DFT results

crystal	space group	theory	atomic volume [Å³/atom]
NbZrW	Imma	r2SCAN	19
In4N2PAs	Pmm2	HSE06	21